| Formula | Space group | System | measured | Theory | Calculated E$_g$ [eV] |
|---|---|---|---|---|---|
| monoclinic As2 S2 Se1 | Cc, #9 | - | As2 S2 Se1 (amorphous): optical gap = 2.1 eV | r2SCAN+rVV10 | 1.51 |
| Te2SO7 | Pmn21 | - | - | HSE06 hybrid DFT | 4.95 |
| trigonal cobalt aluminum germanide Co$_2$AlGe$_2$ | P-3m1, #164 | - | - | r2SCAN meta-GGA | 0.00 |
| enargite-type Cu$_3$SbS$_4$ | - | - | Cu3SbS4 (famatinite, I-42m): band gap = 0.74 eV (298 K) | HSEsol | 0.79 |
| orthorhombic sodium barium antimonide NaBaSb | Pnma, #62 | - | - | r2SCAN+rVV10 | 1.17 |
| triclinic copper titanium fluoride Cu$_2$TiF$_8$ | P-1, #2 | - | - | r2SCAN+U | 1.80 |
| orthorhombic cobalt boride CoB | Pnma, #62 | - | band gap = 0 eV (a metal, no gap) | DFT (PBE) | 0.00 |
| rhombohedral Y$_2$Co$_3$Ir intermetallic | R-3m, #166 | - | - | r2SCAN meta-GGA | 0.00 |
| monoclinic barium beryllium telluride BaBeTe$_2$ | C2/c, #15 | - | - | HSE06 hybrid DFT | 2.20 |
| hexagonal I1 P1 Sr2 | P6$_3$/mmc, #194 | - | - | HSEsol | 2.29 |
| orthorhombic rubidium palladium fluoride RbPd$_2$F$_5$ | Imma, #74 | - | - | r2SCAN meta-GGA | 0.88 |
| monoclinic cesium cobalt sulfide Cs$_2$CoS$_3$ | C2/m, #12 | - | - | r2SCAN meta-GGA | 0.56 |
| LiLuO2 | P21/m | - | - | HSE06 hybrid DFT | 5.59 |
| orthorhombic barium protactinium titanium nitride BaPa$_2$TiN$_5$ | Immm, #71 | - | - | HSE06 hybrid DFT | 0.00 |
| monoclinic thallium mercury fluoride TlHgF$_2$ | C2/m, #12 | - | - | HSE06 hybrid DFT | 1.92 |
| rhombohedral cesium tantalum fluoride CsTaF$_6$ | R-3, #148 | - | - | an optimally tuned hybrid with spin-orbit coupling | 11.56 |
| orthorhombic ordered Ir$_2$Te$_{0.5}$S$_{2.5}$ | P2$_1$2$_1$2, #18 | - | - | HSE06 hybrid DFT | 1.20 |
| rhombohedral Bi2 Li1 O6 Sb1 | R3, #146 | - | - | HSE06 hybrid DFT | 4.30 |
| rhombohedral rubidium hafnium fluoride Rb$_2$HfF$_6$ | R-3, #148 | - | - | PBE0 | 9.17 |
| BaZnOTe | P63mc | - | - | DD-r2SCANH with spin-orbit coupling | 3.40 |
| cubic AcAuSn intermetallic | F-43m, #216 | - | - | HSE06 hybrid DFT | 0.12 |
| BeCO3 | I-4 | - | - | HSE06 hybrid DFT | 7.81 |
| BaCaBiScO6 | F-43m | - | - | HSE06 hybrid DFT | 3.76 |
| rhombohedral manganese rhodium telluride Mn$_3$Rh$_4$Te | R-3m, #166 | - | - | r2SCAN meta-GGA | 0.00 |
| tetragonal lutetium bismuth oxide LuBiO$_4$ | I-4m2, #119 | - | - | DD-r2SCANH with spin-orbit coupling | 3.19 |
| monoclinic Na4 O4 Si1 | C2/c, #15 | - | - | HSE06 hybrid DFT | 4.91 |
| Li7SbTe2 | Cmcm | - | - | r2SCAN+rVV10 | 1.93 |
| tetragonal Ge | I4/mcm, #140 | - | - | DFT (PBE) | 0.00 |
| trigonal ordered Ge$_{1.5}$Si$_{0.5}$I$_3$ | P3m1, #156 | - | - | HSE06 hybrid DFT | 0.64 |
| triclinic potassium copper manganese fluoride K$_3$Cu$_3$MnF$_{12}$ | P-1, #2 | - | - | r2SCAN meta-GGA | 0.90 |
| hexagonal H1 Se2 V1 | P6$_3$/mmc, #194 | spin polarization neglected | - | r2SCAN+rVV10 | 0.92 |
| vacancy-ordered double perovskite Cs$_2$SnBr$_6$ | - | - | - | an optimally tuned hybrid with spin-orbit coupling | 3.54 |